Compound & Space group & System & Theory & Remark & Result \\
\hline
TiSi (titanium monosilicide) & Pnma, #62 & ruthenium hopping between interstitial positions, b < c < a & r²SCAN & - & net Bader charge of the Ru atom in the transition state -1.43 e; local magnetic moment on Ru in the transition state 0 μ_B; defect relaxation volume in the saddle-point configuration 23.1 Å3; shortest Ru-Ti interatomic distance at the saddle point 2.05 Å; shortest Ru-Si interatomic distance at the saddle point 2.24 Å \\
IrSi (iridium monosilicide) & Pnma, #62 & ruthenium at an interstitial site & r²SCAN & - & Bader charge on Ru -1.15 e; μ(Ru) 0 μ_B; relaxation volume ΔV_rel 18.4 Å3; d_min(Ru-Si) 2.25 Å; d_min(Ru-Ir) 2.60 Å \\
bare AlN(10-10) & - & Ru atom (bonded to 9 C, and to Al of the surface) of intact adsorbed Ru(EtCp)2, coverage 0.59 per nm² & r2SCAN on r2SCAN+rVV10 geometries & partly dissociated, with a bond stretched by over 18% & Bader atomic charge q(Ru) in the electronic ground state 0.11 e; Bader charge on Ru in the core-hole state, including the charge of the hole -0.07 e; change in adsorbate Bader electron population from the ground state to the core-hole state (overestimates electron transfer) 0.25 \\
H_fcc/Ru(0001) at θ_H = 1 & - & surface Ru atom (bonded to 3 H and 9 Ru, and to Si of the adsorbate; 0.2 Å above the adsorbate-free surface's top heavy atom) beside intact adsorbed SiF2, adsorbate coverage of 0.99 per nm² & r2SCAN on r2SCAN+rVV10 geometries & a bond of the surface opens & Bader atomic charge q(Ru) in the electronic ground state 0.09 e; Bader charge on Ru in the core-hole state, including the charge of the hole -0.21 e \\
interstitial Ru in amorphous ZrSiO4 & - & defect charge -1, energetically preferred site of each cell, arithmetic mean over cells & r²SCAN & a learned potential made the glass & Bader charge of Ru 0.05 e; total spin moment M_tot 1 μ_B \\
interstitial Ru in amorphous Sc2O3 & - & defect charge +2, energetically preferred site of each cell, arithmetic mean over cells & r²SCAN & a learned potential made the glass & Bader charge of Ru 1.02 e; total spin moment M_tot 1 μ_B \\
bare RuAl(110) & - & surface Ru atom (bonded to 6 Al and 4 Ru, and to Ru of the adsorbate; 0.1 Å above the adsorbate-free surface's top heavy atom) beside intact adsorbed RuCp2, coverage 1.00 per nm² & r2SCAN on r2SCAN+rVV10 geometries & partly dissociated, with a bond stretched by over 18%; at best metastable, as a reacted form is lower & Bader atomic charge q(Ru) in the electronic ground state -1.73 e; Bader charge on Ru in the core-hole state, including the charge of the hole -1.55 e \\
TiSi2 (titanium disilicide) & Cmcm, #63 & ruthenium hopping between interstitial positions, axes a < c < b & r²SCAN & - & Bader charge on Ru in the most stable configuration -2.79 e; local magnetic moment on Ru in the most stable configuration 0 μ_B; defect relaxation volume in the ground state 25.2 Å3; minimum Ru-Si distance in the ground state 2.20 Å; minimum Ru-Ti distance in the ground state 2.79 Å \\